DFT results

crystal	symmetry	functional	result
cubic TiMnRuSb	F-43m	DFT (r2SCAN)	bulk modulus 218 GPa
cubic ordered Ba0.5Ca0.5In0.5Ga0.5	F-43m	DFT (r2SCAN)	interband ε2 (3 eV) 5.0; interband ε2 (5 eV) 4.1
YNi3	R-3m	DFT (r2SCAN)	permittivity at 633 nm (ε1) -6.4; permittivity at 633 nm (ε2) 23
rhombohedral Tl3MnIn3Br8	R-3m	r2SCAN+U+rVV10	electron density of states mass 0.29 m_e; effective density of conduction states at 300 K 3.9e+18 per cm³; distance to the next conduction band of its spin 0.38 eV; hole mass 0.65 m_e; hole density of states mass 1.1 m_e; effective density of valence states at 300 K 2.7e+19 per cm³
monoclinic Pd2TiTe6	C2/m	r2SCAN+rVV10	energy of formation -0.4 eV per atom
cubic Rb2PtH6	Fm-3m	DFT (r2SCAN)	energy of formation -0.5 eV per atom
monoclinic Hg3O(AsO4)	P2_1/c	DFT (r2SCAN)	hole mass (at 7° from a) 3.5 m_e; hole mass (along b) 7.5 m_e; hole mass (at 7° from the normal to the ab plane) 7.7 m_e
LiRuO4	Cmcm	DFT (r2SCAN)	mean spins with what they induce (Ru) 0.99 μB